Calculated properties

| formula | symmetry | case | functional | remark | result | experiment |
|---|---|---|---|---|---|---|
| RuIr₂Be | No. 123 | - | r2SCAN meta-GGA | - | calculated density 16.66 g/cm³; decomposition energy (negative if stable) 22 meV/atom; E_coh 6.38 eV atom⁻¹; total DOS at the Fermi energy 0.50 per eV per atom | - |
| AgZr₂S₃Cl₃ | No. 157 | - | r²SCAN+rVV10 | - | E_f -1.64 eV atom⁻¹ | - |
| β-indium(II) selenide | No. 194 | - | r2SCAN meta-GGA | - | average electron effective mass 0.12 m0 | InSe (phase not stated): electron mass 0.143 m_e |
| Li₂CrF₅ | No. 12 | - | r²SCAN+U | - | theoretical bandgap energy 3.59 eV | - |
| Li2TbTl | Fm-3m | temperature: 300, doping: 20 | scattering in proportion to the density of states in r²SCAN | - | Seebeck coefficient at 300 K and an electron concentration of 10²⁰ cm⁻³ with a scattering rate proportional to the density of states 4 μV/K; thermopower at p = 10²⁰ cm⁻³ and T = 300 K with a scattering rate proportional to the density of states 20 μV/K | - |
| MgRu₆P₄ | No. 187 | - | r²SCAN+rVV10 | - | calculated density 8.45 g/cm³; decomposition energy (negative if stable) -12 meV/atom; E_coh 5.71 eV atom⁻¹; total DOS at the Fermi energy 0.38 per eV per atom | - |
| Tm(OH)2Cl | P21/m | - | HSE06 hybrid DFT | 4f levels left out | theoretical bandgap energy 6.25 eV | - |
| CuPSe | No. 20 | - | r2SCAN meta-GGA | - | E_f -0.15 eV atom⁻¹ | - |
| Au₂XeSe | No. 129 | - | r²SCAN+D4 | - | mean atomic volume 37.0 A^3/atom | - |
| HgZnSiTe₄ | No. 82 | - | r²SCAN+rVV10 | - | E_f -0.24 eV atom⁻¹ | - |
| Pb₂PoTe | No. 123 | - | r2SCAN meta-GGA | - | electronic part of the relative permittivity (εel) 28.97 | - |
| Rb₂K(TeO₃)F | No. 8 | - | HSE06 hybrid DFT | - | theoretical Eg (direct) 5.26 eV | - |
| NaCaIBr2 | C2/m | - | r²SCAN+rVV10 | - | average electron effective mass 0.80 m0 | - |
| CaSnI₄ | No. 25 | - | r2SCAN meta-GGA | - | average electron effective mass 0.28 m0 | - |
| K2Sr2PbO5 | P-1 | - | a learned potential, quasi-harmonic to first order, on a structure that the potential relaxed and DFT didn't | - | orientationally averaged coefficient of linear thermal expansion α at 300 K from a machine-learned interatomic potential 13.7 10⁻⁶/K; mean linear thermal expansion coefficient from 300 to 1000 K predicted by a machine-learning potential 14.9 10⁻⁶/K; Grüneisen parameter γ at 300 K (MLIP) 1.43; thermal pressure coefficient αK_T at 300 K (MLIP) 3.15 MPa/K | - |
| Li₃ScC₄ | No. 71 | - | r2SCAN meta-GGA | - | magnetic moment per atom 0.00 μB per atom | - |